Computed values

compound & space group & functional & result \\
\hline
antiperovskite Mn$_{3}$ZnN & - & r²SCAN & NN Mn–N separation 1.97 Å; NN Mn–Zn separation 2.79 Å \\
monoclinic RhAuSb$_{6}$ & C2/m & r²SCAN+rVV10 & NN Rh–Sb separation 2.62 Å; NN Au–Sb separation 2.74 Å \\
hexagonal Zr$_{3}$NiIrPdAl$_{3}$ & P$\bar{6}$ & r²SCAN & NN Ni–Al separation 2.46 Å; NN Pd–Al separation 2.74 Å; NN Zr–Ir separation 2.74 Å \\
Ca2Au4ZnGe3 & P-4m2 & r²SCAN & NN Au–Ge separation 2.48 Å; NN Au–Zn separation 2.59 Å; NN Ca–Ge separation 3.28 Å \\
tetragonal CaSnP & P4/nmm & r²SCAN+rVV10 & NN Sn–P separation 2.46 Å; NN Ca–P separation 2.88 Å \\
rhombohedral KPbSCl & R3m & r²SCAN+rVV10 & NN Pb–S separation 2.83 Å; NN K–Cl separation 3.07 Å \\
Sc3Ag4Sn4 & Immm & r²SCAN & NN Ag–Sn separation 2.68 Å; NN Sc–Sn separation 3.12 Å; NN Sc–Ag separation 3.19 Å \\
Ti5Pt3 & P63/mcm & r²SCAN & d$_{NN}$(Ti–Ti) 2.48 Å; NN Ti–Pt separation 2.69 Å \\
triclinic C$_{10}$H$_{11}$BrN$_{3}$O$_{3}$Re & P$\bar{1}$ & r²SCAN+rVV10 & NN N–H separation 1.02 Å; NN C–H separation 1.08 Å; NN C–O separation 1.16 Å; NN C–N separation 1.28 Å; NN Re–C separation 1.89 Å; NN H–Br separation 2.35 Å \\
tetragonal Sc$_{6}$AgGa$_{2}$ & P4$_{2}$/mnm & r²SCAN & NN Sc–Ag separation 2.83 Å; NN Sc–Ga separation 2.90 Å \\
tetragonal LaPd$_{4}$Ag$_{2}$ & I4/mmm & r²SCAN & d$_{NN}$(Ag–Ag) 2.72 Å; d$_{NN}$(Pd–Pd) 2.74 Å; NN La–Pd separation 2.91 Å \\
monoclinic Ca$_{3}$Mg$_{4}$Cu$_{2}$ & C2/m & r²SCAN & NN Mg–Cu separation 2.66 Å; NN Ca–Cu separation 2.91 Å \\
monoclinic ordered Ba$_{2.5}$Sr$_{0.5}$Pt$_{2}$ & C2/m & r²SCAN & NN Ba–Pt separation 3.04 Å; NN Sr–Pt separation 3.19 Å \\
monoclinic Y$_{4}$SiTeSe$_{2}$ & P2/m & r²SCAN+rVV10 & NN Y–Si separation 2.83 Å; NN Y–Se separation 2.85 Å; NN Y–Te separation 3.02 Å \\
monoclinic C$_{2}$H$_{3}$Cl$_{3}$ & P2$_{1}$/c & r²SCAN+rVV10 & NN C–H separation 1.09 Å; NN C–Cl separation 1.78 Å \\
hexagonal CsK$_{2}$(O$_{2}$)$_{3}$ & P6/mmm & r²SCAN & d$_{NN}$(O–O) 1.33 Å; NN K–O separation 2.90 Å; NN Cs–O separation 2.93 Å \\
trigonal V$_{2}$CTe$_{2}$ & P$\bar{3}$m1 & r²SCAN+rVV10 & NN V–C separation 2.12 Å; NN V–Te separation 2.70 Å \\
monoclinic B1 Rb1 S4 Th1 & P21/m & r²SCAN & NN B–S separation 1.92 Å; NN Th–S separation 2.74 Å; NN Rb–S separation 3.39 Å \\
LuPuO4 & P4/mmm & r²SCAN & NN Pu–O separation 2.26 Å; NN Lu–O separation 2.30 Å \\
rhombohedral Tb$_{2}$SnI$_{2}$ & R$\bar{3}$m & r²SCAN+rVV10 & NN Tb–Sn separation 3.04 Å; NN Tb–I separation 3.17 Å \\
monoclinic CsTaOCl$_{4}$ & C2 & r²SCAN+rVV10 & NN Ta–O separation 1.81 Å; NN Ta–Cl separation 2.37 Å; NN Cs–Cl separation 3.40 Å \\
orthorhombic CaYCuTeS$_{2}$ & Cmcm & r²SCAN & NN Cu–S separation 2.31 Å; NN Cu–Te separation 2.61 Å; NN Y–S separation 2.74 Å; NN Ca–S separation 2.91 Å \\
cubic La$_{4}$CoGa$_{12}$ & Im$\bar{3}$m & r²SCAN & NN Co–Ga separation 2.52 Å; d$_{NN}$(Ga–Ga) 2.92 Å; NN La–Ga separation 3.13 Å \\
orthorhombic La$_{3}$YNi$_{4}$ & Pmm2 & r²SCAN & d$_{NN}$(Ni–Ni) 2.63 Å; NN Y–Ni separation 2.85 Å; NN La–Ni separation 2.90 Å \\